When a slab cut parallel to the (101) plane of RhAu₄ (t_film ≈ 10 Å, surface ∥ parent {531}_cubic, outermost Au → Ag) is calculated with PBEsol (remark: doubtful), the density of states N(E) averaged over approximately EF ± 0.2 eV is 0.852 states/eV per atom.
When a neutral La-on-Rh antisite defect in rhombohedral La₂Rh₃Zn in R3̄m, no. 166 (24-atom cell, chemical potentials of the pure elements) is calculated with HSE06 (remark: doubtful: it includes the strain energy of another functional's geometry), the formation energy E_f is 3.40 eV.
We ran r2SCAN on Y2CuTe in Cmcm and found that its volume per atom is 25.5 A^3/atom.
We ran LDA on hexagonal Au₃Ag₃Al₂ in P6̄2m, no. 189 and found that its density of states N(E) averaged over approximately EF ± 0.4 eV is 0.219 states/eV per atom.